Simulation summary

- CsRbB2H8 in R-3m, #166: r2SCAN meta-GGA strongest Raman line between 1500 and 3000 cm⁻¹ 2333 cm⁻¹, scattering efficiency of the strongest Raman line between 1500 and 3000 cm⁻¹ 164.6 10⁻⁹ per cm and steradian, scattering efficiency of all the Raman lines between 1500 and 3000 cm⁻¹, longitudinal ones aside 253.1 10⁻⁹ per cm and steradian, share of the strongest Raman line between 1500 and 3000 cm⁻¹ in the spectrum's area 55 %
- GaLiH4 in I4_1, #80: r2SCAN meta-GGA strongest Raman line between 1500 and 3000 cm⁻¹ 1899 cm⁻¹, scattering efficiency of the strongest Raman line between 1500 and 3000 cm⁻¹ 356.9 10⁻⁹ per cm and steradian, scattering efficiency of all the Raman lines between 1500 and 3000 cm⁻¹, longitudinal ones aside 699.2 10⁻⁹ per cm and steradian, share of the strongest Raman line between 1500 and 3000 cm⁻¹ in the spectrum's area 27 %